Calculated properties

| crystal | space group | case | method | remark | result |
|---|---|---|---|---|---|
| Cu2CdSnSe3S | Cm | interstitial Na | a hydrogen-like model (on r2SCAN's band mass) | a hydrogen-like estimate | EC − ED 0.01 eV; deepest defect transition level, from the nearer of the VBM and CBM 0.01 eV |
| ordered Mg0.5Hg0.5Te | R3m | interstitial Mg | a hydrogen-like model (on r2SCAN+rVV10's band mass) | a hydrogen-like estimate | EC − ED 0.01 eV; deepest defect transition level, from the nearer of the VBM and CBM 0.03 eV |
| ordered Hg0.25Zn0.75Se | Pmn2_1 | C on the Se site | r2SCAN+rVV10, against HSE06's band edges | - | EC − ED 1.40 eV; acceptor level position above Ev 0.29 eV; deepest defect transition level, from the nearer of the VBM and CBM 0.64 eV |
| chalcopyrite BeSnP2 | - | Ag on the Be site | r2SCAN, against HSE06's band edges | - | EC − ED 1.56 eV; acceptor level position above Ev 0.60 eV; deepest defect transition level, from the nearer of the VBM and CBM 0.60 eV |
| Y2Si2O7 | P21/m | interstitial Au | r2SCAN, against HSE06's band edges | - | EC − ED 2.86 eV; acceptor level position above Ev 4.22 eV; deepest defect transition level, from the nearer of the VBM and CBM 2.86 eV |
| β-gallium oxide | C2/m | Ag on the Ga site | r2SCAN, against HSE06's band edges | - | EC − ED 2.83 eV; acceptor level position above Ev 2.64 eV; deepest defect transition level, from the nearer of the VBM and CBM 1.54 eV |
| InAlN2 | Pna21 | Fe on In's site | r2SCAN, against HSE06's band edges | - | EC − ED 2.12 eV; deepest defect transition level, from the nearer of the VBM and CBM 0.66 eV |
| Ge (germanium) | - | interstitial Ag | a hydrogen-like model (on r2SCAN's band mass) | a hydrogen-like estimate | EC − ED 0.01 eV; deepest defect transition level, from the nearer of the VBM and CBM 0.01 eV |
| Sr2GeO4 (strontium orthogermanate) | Pna2_1 | Ga on the Ge site | r2SCAN, against HSE06's band edges | - | EC − ED 4.16 eV |
| In4SnSe4 | Pa-3 | interstitial O | r2SCAN, against HSE06's band edges | - | EC − ED 1.32 eV; deepest defect transition level, from the nearer of the VBM and CBM 0.30 eV |
| HfSe2 (hafnium diselenide) | P-3m1 | interstitial Se | r2SCAN+rVV10, against HSE06's band edges | - | EC − ED 1.14 eV; deepest defect transition level, from the nearer of the VBM and CBM 0.02 eV |
| CdIn4As4S | R3m | interstitial Ag | a hydrogen-like model (on r2SCAN+rVV10's band mass) | a hydrogen-like estimate | EC − ED 0.00 eV; deepest defect transition level, from the nearer of the VBM and CBM 0.00 eV |
| BaTi6O13 (barium hexatitanate) | P-1 | Pt on the Ti site | r2SCAN, against HSE06's band edges | - | EC − ED 2.91 eV; acceptor level position above Ev 3.44 eV; deepest defect transition level, from the nearer of the VBM and CBM 1.40 eV |
| ordered In0.5Ga1.5O3 | P-1 | antisite In on the Ga sublattice | r2SCAN, against HSE06's band edges | - | EC − ED 3.12 eV; deepest defect transition level, from the nearer of the VBM and CBM 0.64 eV |
| Bi4As2Se3 | P-3m1 | interstitial Ag | a hydrogen-like model (on r2SCAN+rVV10's band mass) | a hydrogen-like estimate | EC − ED 0.00 eV; deepest defect transition level, from the nearer of the VBM and CBM 0.00 eV |
| GaAlSbAs | R3m | interstitial Ag | a hydrogen-like model (on r2SCAN's band mass) | a hydrogen-like estimate | EC − ED 0.01 eV; deepest defect transition level, from the nearer of the VBM and CBM 0.01 eV |